| formula | symmetry | method | remark | E_f [eV/atom] | lab value |
|---|---|---|---|---|---|
| Mg₂HgZnSe₄ | Cm, #8 | DFT (PBEsol) | - | -0.80 | - |
| CSi₁₁ | C222, #21 | DFT-LDA | doubtful: it includes the strain energy of another functional's geometry | 0.44 | - |
| Ir₃Cu₅ | Cmm2, #35 | PET-OMat-S (machine-learned potential) | - | 0.10 | - |
| Pb₂WTeO₈ | I4̄, #82 | LAK | - | -1.77 | - |
| GaSb | P4/nmm, #129 | rev-vdW-DF2 | - | 0.13 | GaSb (zincblende, F-43m): formation enthalpy = -44 kJ/mol (298 K) |
| TiSi₂C₃ | P6₃mc, #186 | SevenNet-0 (machine-learned potential) | - | -0.26 | - |
| NbP | F4̄3m, #216 | r2SCAN meta-GGA | - | -0.17 | - |
| Ru₃Sb | Pmmn, #59 | MACE-MPA-0 (machine-learned potential) | - | 0.13 | - |
| Mg₃Zn₃STe₅ | P3m1, #156 | r2SCAN meta-GGA | - | -0.87 | - |
| GeSi₂C₂Sn | P3m1, #156 | DFT-LDA | doubtful: it includes the strain energy of another functional's geometry | 0.41 | - |
| TaWMo₂Te₈ | P3m1, #156 | MACE-MPA-0 (machine-learned potential) | doubtful: it includes the strain energy of another functional's geometry | -0.26 | - |
| Ni3Co4 | I4/mmm | MACE-MPA-0 (machine-learned potential) | - | 0.00 | - |
| SnCl₃ | P3̄1m, #162 | DFT-LDA | - | -1.08 | - |
| WNbAlC | P3̄m1, #164 | DFT (PBEsol) | - | -0.31 | - |
| PbGeSi₄ | Imm2, #44 | DFT (PBEsol) | - | 0.22 | - |
| AuSbSe2 | P3m1 | DFT (PBEsol) | - | 0.07 | - |